Calculated properties

- MgBeS2 [Cm]: r²SCAN largest gap in the phonon spectrum 6 cm⁻¹
- MnTi2GeO6 [R3, No. 146]: r²SCAN+U largest gap in the phonon spectrum 13 cm⁻¹